First-principles data

zinc nickel aluminum oxide (ZnNiAl₄O₈) [R3m]; DFT (r2SCAN); net magnetization: 0.0 μ_B/atom
intermetallic Mg₂CuZn [Cmcm]; DFT (r2SCAN); net magnetization: 0.0 μ_B/atom
scandium cobalt germanide (ScCoGe) [P6̄2m]; DFT (r2SCAN) (remark: the magnetic order is undecided); net magnetization: 0.1 μ_B/atom
actinium tin iodide (Ac₂SnI₂) [R3̄m]; DFT (r2SCAN); net magnetization: 0.0 μ_B/atom
intermetallic Hf₃Re₂Ag [P4/mmm]; DFT (r2SCAN); net magnetization: 0.0 μ_B/atom
HfSi₂₆C₂₇ [F4̄3m]; r2SCANh; net magnetization: 0.0 μ_B/atom
intermetallic Ta₈W [I4/mmm]; r2SCAN+rVV10; net magnetization: 0.0 μ_B/atom
gadolinium nickel germanide (GdNiGe₃) [Cmmm]; DFT (r2SCAN); net magnetization: 0.0 μ_B/atom
magnesium hafnium oxide (MgHfO₃) [R3c]; r2SCAN+rVV10; net magnetization: 0.0 μ_B/atom
intermetallic Ti₃Pt [Pm3̄n]; DFT (r2SCAN) (remark: the magnetic order is undecided); net magnetization: 0.1 μ_B/atom
ZrNbNi6 [P-6m2]; DFT (r2SCAN); net magnetization: 0.0 μ_B/atom
ZrLaSbO₆ [P312]; r2SCAN+rVV10; net magnetization: 0.0 μ_B/atom